Calculated properties

r2SCAN gives ordered MgS$_{0.5}$Te$_{0.5}$ in No. 156 (remark: without LO-TO splitting) a highest phonon wavenumber at q = 0 (without LO–TO splitting) of 349 cm^-1.